DFT results

Crystal & Space group & Method & Colour CIELAB (L*) & Colour CIELAB (a*) & Colour CIELAB (b*) & Colour CIELAB (C*) \\
\hline
AcAu$_2$In$_2$ & I4/mmm & r²SCAN & 78 & 7 & -1 & 7 \\